Calculated properties

PET-OMat-S (machine-learned potential) gives LaErNi4Ga2 (No. 187) a ΔH_f of -0.54 eV per atom.
MACE-MPA-0+D3(BJ) (machine-learned potential) gives LuScH2ClI3 (No. 156) a ΔH_f of -1.52 eV per atom.
DFT-HSE06 predicts that Zn2LaAuTe4 (P2/m) (remark: doubtful: it includes the strain energy of another functional's geometry) has a ΔH_f of -0.61 eV per atom.
DFT-r2SCAN predicts that ordered MgP0.5As1.5 (No. 36) has a ΔH_f of -0.34 eV per atom.